Calculated properties

According to r²SCAN+rVV10, Rb<sub>2</sub>PbThSe<sub>4</sub> (P2/m) has an isochoric specific heat capacity (298 K) of 0.211 J/(g K).

At the r²SCAN level, SrMgSbF (P4/nmm) shows an isochoric specific heat capacity (298 K) of 0.371 J/(g K).

According to r²SCAN, Ac<sub>2</sub>O<sub>3</sub> (P-3m1) has an isochoric specific heat capacity (298 K) of 0.218 J/(g K).

According to r²SCAN+rVV10, CsRb<sub>2</sub>TlCl<sub>4</sub> (P2/m) has an isochoric specific heat capacity (298 K) of 0.301 J/(g K).

According to r²SCAN, K2CuF4 (Cmce) has an isochoric specific heat capacity (298 K) of 0.725 J/(g K).

At the r²SCAN level, Mg<sub>2</sub>Pt<sub>3</sub>O<sub>8</sub> (C2/m) shows an isochoric specific heat capacity (298 K) of 0.307 J/(g K).

According to r²SCAN, CaBi<sub>4</sub>O<sub>9</sub> (P2/c) has an isochoric specific heat capacity (298 K) of 0.283 J/(g K).

At the r²SCAN+rVV10 level, Mg2Al2Se4S (P-3m1) shows an isochoric specific heat capacity (298 K) of 0.451 J/(g K).

At the r²SCAN level, Rb<sub>3</sub>PO<sub>4</sub> (Pnma) shows an isochoric specific heat capacity (298 K) of 0.441 J/(g K).

According to r²SCAN+U, Li<sub>2</sub>MnF<sub>5</sub> (C2/c) has an isochoric specific heat capacity (298 K) of 0.996 J/(g K).

According to r²SCAN+rVV10, NaBrO2·3H2O (No. 2) has an isochoric specific heat capacity (298 K) of 0.968 J/(g K).

According to r²SCAN+rVV10, Sn<sub>2</sub>Te<sub>5</sub> (C2/m) has an isochoric specific heat capacity (298 K) of 0.196 J/(g K).

At the r²SCAN level, YInTeO<sub>6</sub> (P-31c) shows an isochoric specific heat capacity (298 K) of 0.395 J/(g K).

According to r²SCAN, YBO<sub>2</sub>Se (Cmc2<sub>1</sub>) has an isochoric specific heat capacity (298 K) of 0.415 J/(g K).

According to r²SCAN+U, MgW<sub>2</sub>O<sub>6</sub> (Pmn2<sub>1</sub>) has an isochoric specific heat capacity (298 K) of 0.348 J/(g K).

According to r²SCAN, K<sub>3</sub>SmGa<sub>3</sub>B<sub>12</sub>S<sub>12</sub>I (P6<sub>3</sub>22) has an isochoric specific heat capacity (298 K) of 0.510 J/(g K).